Calculated properties

## Si dangling bond (backed by two O and one Si) with added S near the interface of SiO2 on Si0.75Ge0.25(110) strained to Si, within non-crystalline SiO2, 1.4 Å from interface no. 1
r2SCAN results
remark: one site in one model; one charge is only metastable; a lower structure may be missing; the passivant also bonds to other atoms; the same calculation in HSE06 missed its lab check
+1/0 trap level above the Si0.75Ge0.25 valence band edge: -0.19 eV
+1/-1 trap level above the Si0.75Ge0.25 valence band edge: -0.38 eV
0/-1 trap level above the Si0.75Ge0.25 valence band edge: -0.56 eV